DFT results

InBP2 (space group P-4m2), +2% biaxial strain in the (001) plane
functional: PBE
energy relative to the unstrained cell: 6.615 meV/atom
mean in-plane stress, positive in tension: 3.014 GPa

ordered GaP₀.₅As₀.₅ (space group Pmn2₁, #31)
functional: PBE0
computed smallest direct gap: 2.623 eV
lab value: GaP0.5As0.5 (alloy, F-43m): smallest direct gap 2.04 eV (polycrystal, 1e+17 carriers per cm³, 300 K, electroreflectance)

TiRb₃F₇ (space group P4/mbm, #127), biaxially strained by +1% in the (001) plane, cell otherwise fixed
functional: PBEsol
computed band gap: 3.14 eV

Zr₂HfMg (space group Pmm2, #25), at 4 gigapascals
functional: PBEsol
density of states within about 0.2 eV of the Fermi level: 1.081 states/eV per atom